Simulation summary

compound, space group, system, theory, remark, result, measured
Sc2AlN3 (scandium aluminum nitride), Immm, -, HSE06, -, average volume per atom 10.4 Å³ per atom, -
Ir-Cu compound IrCu8, I4/mmm, -, r2SCAN, -, E_form 0.04 eV/atom, -
K2CdGeS4, I-4, -, r2SCAN, -, low-frequency dielectric constant 10.9, -
C15 Pd2Sr, -, -, WC, -, computed band-gap energy 0.00 eV, -
BiSb7 (bismuth antimonide), R3m, -, PBEsol, -, bulk modulus B 43 GPa, -
Se2Te2VW, P3m1, -, HSE03, -, largest atomic spin magnetic moment 1.315 Bohr magnetons, -
Pt3NbSe2Te6, P3m1, -, r2SCAN+SOC, -, electronic density of states near the Fermi level (within about 0.4 eV) 0.540 states/eV per atom, -
Rb2SrO2 (rubidium strontium oxide), P-3m1, -, PBEsol, -, lowest zone-center optical phonon frequency (negative if imaginary) 59.45 cm^-1, -
Sc2InGa3N6, P-3m1, -, PBEsol, without LO-TO splitting, highest phonon wavenumber at q = 0 (without LO–TO splitting) 655 cm^-1, -
Mg2HfZr7Zn2, I4mm, +3% uniaxial strain along [001], r2SCAN+SOC, -, average volume per atom 21.9 Å³ per atom, -
MnIrCoGe, F-43m, -, LDA, -, bulk modulus B 254 GPa, -
As2Ga2InSb, Imm2, -, HSE06, -, computed band-gap energy 0.36 eV, -
MgHg2O3 (magnesium mercury oxide), Pmm2, -, SevenNet-l3i5 (machine-learned potential), -, average volume per atom 16.2 Å³ per atom, -
C2N3Ta4W, P3m1, -, r2SCAN, -, electronic density of states near the Fermi level (within about 0.2 eV) 0.256 states/eV per atom, -
MnCo2Ge (manganese cobalt germanide), Fm-3m, at 5 GPa, r2SCAN, -, a-axis length 5.643 Å; density ρ 9.072 g/cm^3; avg. NN distance rNN 2.443 Å; shortest center-to-vertex distance in the Ge coordination polyhedron 2.443 Å; distance from germanium to the furthest atom in its first coordination sphere 2.443 Å; relative volume variation -2.212 %, "MnCo2Ge (Heusler, Fm-3m) at ambient pressure: a = 5.743 Å"
InGa2AlAs4 (indium gallium aluminum arsenide), R3m, -, MS2, doubtful: it includes the strain energy of another functional's geometry, E_form -0.36 eV/atom, -
Ta2WMoC2 (tantalum tungsten molybdenum carbide), Pm, -, r2SCAN, -, a-axis length 4.771 Å; unit-cell edge length b 3.086 Å; c lattice constant 5.339 Å; density ρ 14.06 g/cm^3; avg. NN distance rNN 2.136 Å; lattice angle β of the conventional cell 90.28 deg, -
AgPSi, R3m, -, HSE06, -, E_form -0.08 eV/atom, -
Cs2Na2S3SeZr, P1, lattice parameters set to Cs2Ag2ZrS3Se values, HSE06, -, computed band-gap energy 3.57 eV, -
CO2, R-3m, -, PBEsol+D3(BJ), -, computed minimum direct energy gap 7.171 eV, -
RbNaMg2As2 (rubidium sodium magnesium arsenide), P4mm, -, PBEsol+D3(BJ), -, hole effective mass mh* harmonically averaged over directions 0.585 m0, -
AlAsIn3N3, Pm, -, PET-MAD-S 1.6 (machine-learned potential), -, average volume per atom 17.5 Å³ per atom, -
FeN2 (iron nitride), Pnnm, -, AM05, -, electronic density of states near the Fermi level (within about 0.4 eV) 0.883 states/eV per atom; largest atomic spin magnetic moment 0.000 Bohr magnetons, -
IrRuGe4 (iridium ruthenium germanide), P4/mmm, -, MS0, -, E_form -0.19 eV/atom, -